Calculated properties

C18H15ClN2O2 (P-1, #2) was studied in r2SCAN+rVV10, where its distance to the next valence band equals 0.00 eV. KSbBrF3 (P-1, #2) was studied in r²SCAN, where its distance to the next valence band equals 0.09 eV.